SnGe4SeTe4 (Cm), -2% biaxial strain in the (100) plane; LDA; calculated band gap 0.2 eV
Mn₃Co₃Ni₂N₂ (P4mm, no. 99); GGA-PBEsol; calculated band gap 0.0 eV
Y₂HfTiO₇ (Cm, no. 8); GGA-PBEsol; calculated band gap 4.2 eV
AuSbAsCl (P3m1, no. 156), at 2 GPa; r2SCAN+rVV10; calculated band gap 0.0 eV
Ti6BSi2 (P-62m), +4.5% shear strain between [1-100] and [0001]; AM05; calculated band gap 0.0 eV
Lu₂ScMg₉ (P-3m1, no. 164), on the lattice of Lu2ScTl9; PBEsol+SOC; calculated band gap 0.0 eV
WTiO4 (P-6m2), on the lattice of WMoO4; vdW-DF2; calculated band gap 0.0 eV
Li2TaPO6 (R3); HSE06+D3(BJ); calculated band gap 5.1 eV
Cd₂Ge₂N₃Cl₃ (R3, no. 146); HSE; calculated band gap 2.2 eV
AuGe₂ (Fm-3m, no. 225); GGA-PBE; calculated band gap 0.0 eV
HfSnO₄ (Cmmm, no. 65), +3% biaxial strain in the (001) plane; GW (G0W0@PBE); calculated band gap 3.7 eV
vacancy-ordered double perovskite cesium hexabromostannate; HSEsol; calculated band gap 2.4 eV